DFT results

Calculations on B trapped at a vacancy of Si in NbSi2 (P6222) (B next to 7 Si and 5 Nb) with r2SCAN+rVV10 on rescaled r2SCAN geometries (remark: not checked against measurements) yield an Eb of interstitial B to the vacancy (no ZPE, Eb > 0 for attraction) of 1.81 eV and a trapping energy of interstitial boron at the vacancy (positive if trapping is favourable, including r2SCAN zero-point energy) of 1.88 eV.